Computed values

compound & symmetry & method & result \\
\hline
rutile-type WO$_{2}$ & - & HSE06 & density of states within about 0.4 eV of the Fermi level 0.181 states/eV per atom \\
SrCdNBr & R$\bar{3}$m & PET-MAD-S 1.6+D3(BJ) (machine-learned potential) & energy of formation -1.00 eV/atom \\